{"formula": "metathesis reaction TaI₅ + AlCl₃ → TaClI₄ + AlCl₂I in the gas phase", "xc": "collision-limit rate theory on ωB97M-V//ωB97X-D3(BJ)", "remark": "not checked against measurements; no saddle was found, and the real rate may be far lower", "common logarithm of an upper bound on the second-order rate coefficient in cm³ molecule⁻¹ s⁻¹ at 100 °C in the infinite-pressure limit": -9.7, "common logarithm of an upper bound on the second-order rate coefficient in cm³ molecule⁻¹ s⁻¹ at 200 °C in the infinite-pressure limit": -9.6, "common logarithm of an upper bound on the second-order rate coefficient in cm³ molecule⁻¹ s⁻¹ at 300 °C in the infinite-pressure limit": -9.6, "common logarithm of an upper bound on the second-order rate coefficient in cm³ molecule⁻¹ s⁻¹ at 400 °C in the infinite-pressure limit": -9.6}
{"formula": "metathesis reaction HfF₄ + Al(CH₃)₂Cl → HfClF₃ + Al(CH₃)₂F in the gas phase", "xc": "collision-limit rate theory on PW6B95-D3(BJ)//ωB97X-D3(BJ)", "remark": "not checked against measurements; no saddle was found, and the real rate may be far lower; the pair may be trapped as a complex", "common logarithm of an upper bound on the second-order rate coefficient in cm³ molecule⁻¹ s⁻¹ at 100 °C in the infinite-pressure limit": -9.6, "common logarithm of an upper bound on the second-order rate coefficient in cm³ molecule⁻¹ s⁻¹ at 200 °C in the infinite-pressure limit": -9.6, "common logarithm of an upper bound on the second-order rate coefficient in cm³ molecule⁻¹ s⁻¹ at 300 °C in the infinite-pressure limit": -9.5, "common logarithm of an upper bound on the second-order rate coefficient in cm³ molecule⁻¹ s⁻¹ at 400 °C in the infinite-pressure limit": -9.5}